First-principles data

According to r2SCAN, Sn_Pb in orthorhombic PbCd2Te3 (Pmn2_1, no. 31) (1/4 substitution) has a computed widest gap near the Fermi level of 1.487 eV and a computed gap between filled and empty levels of 1.487 eV. According to AM05, a (11-20) slab of hexagonal Pt2SnBi (P-6m2, no. 187) (thickness t = 10.6 Å) (remark: doubtful: it includes the strain energy of another functional's geometry) has a surface energy of 0.97 J/m2. At the r2SCAN level, a (110) slab of tetragonal Y3Ru2Ni (P4/mmm, no. 123) (thickness t = 9.5 Å) shows a surface energy of 1.65 J/m2. At the PBEsol level, tetragonal Y3ZnAl2 (P4/mmm, no. 123) shows a density of states within about 0.4 eV of the Fermi level of 0.590 states/eV per atom. At the HSE06 level, neutral Se_Te in tetragonal Pb4Se3Te (I4/mmm, no. 139) (32-atom supercell, referenced to the pure elements) (remark: doubtful: it includes the strain energy of another functional's geometry) shows a formation energy of -0.44 eV. According to r²SCAN+D3(BJ), neutral S_i in trigonal Hf3ZrS5Te3 (P3m1, no. 156) (periodic cell with 48 atoms) has a largest shift of a host atom of 1.046 Å. According to PBEsol, monoclinic NaMg2AlSeS3 (Cm, no. 8) has a shear modulus (Hill average) of 13.05 GPa, a Young's modulus (Hill average) of 35.55 GPa, a Poisson's ratio (Hill average) of 0.362, a longitudinal speed of sound in a polycrystal of 4.980 km/s, a transverse speed of sound in a polycrystal of 2.314 km/s and an elastic Debye temperature of 271.6 K. At the v2-sregTM level, a (001) slab of tetragonal Mg4In4Sn (I4/mmm, no. 139) (thickness t = 4.4 Å) shows a density of states within about 0.2 eV of the Fermi level of 0.503 states/eV per atom. According to rMS-RPBEl, a (110) slab of tetragonal Ge2C (I4_1/amd, no. 141) (thickness t = 14.7 Å) (remark: doubtful: it includes the strain energy of another functional's geometry) has a surface energy of 1.06 J/m2. At the OFR2 level, Cu_Pt in tetragonal WRhPtNi (I-4m2, no. 119) (1/8 substitution) (remark: doubtful: it includes the strain energy of another functional's geometry) shows a substitution energy of 1.05 eV. According to HSE06, the (110) surface of Pb2SSe (I41/amd) (10.6 Å film) has an electron affinity of 4.16 eV. At the r²SCAN+D3(BJ) level, KRb3CdP2 (R3m) (remark: doubtful: it includes the strain energy of another functional's geometry) shows an energy of mixing from Rb4CdP2 and K4CdP2 in the R-3m structure of 6.506 meV/atom. According to r2SCAN, a (11-20) slab of rhombohedral RbBrF2 (R-3m, no. 166) (thickness t = 6.8 Å) has an electron affinity of 2.81 eV. According to PBEsol, a neutral Mn-on-Pd antisite in MnPdAl2 (P4/mmm) (32-atom cell) has a density of states within about 0.4 eV of the Fermi level of 0.520 states/eV per atom, a spin polarisation near the Fermi level of -41.58 %, a net spin moment of the cell of 17.82 μB and a largest spin moment on one atom of 2.078 μB. At the HSE06 level, V substituting for Ti in a sheet of HfTi2Te6 (1 in 8) (remark: doubtful) shows a work function of 5.17 eV. At the PBEsol level, Sr3CaPt2Pd (R3m) shows a volume of 26.3 Å³/atom.